Crystal; Space group; Case; Theory; Remark; Result
NiPt₅Fe₂; #139; under biaxial strain of -2.4% in the (001) plane; HISS; -; net spin moment 1.26 μB/atom
AlZrTa; #67; -; GGA-PBEsol; -; "aggregate compressional wave velocity V_P 4.285 km s⁻¹; transverse elastic wave velocity in the polycrystal 1.863 km s⁻¹; Debye temperature Θ_D from the average sound velocity 236.6 K"
Li2AgCl3; Immm; -; LDA; -; average electron effective mass 0.42 m_0
Ba₂AsTaO₆; #225; -; SevenNet-0+D3(BJ) (machine-learned potential); without LO-TO splitting; highest phonon wavenumber at q = 0 (without LO–TO splitting) 735 cm^-1